DFT results

compound, space group, system, functional, ionisation energy [eV]
Cu2HgGeSeS3 (11-1), #8, "terminated by a half-occupied layer of Hg, with S and Cu beneath, from the bulk band edges", HSE, 5.55
SrSi2B2O8 (001), #62, "terminated by 2 Si, with 3 O beneath, from the bulk band edges", r²SCAN, 7.87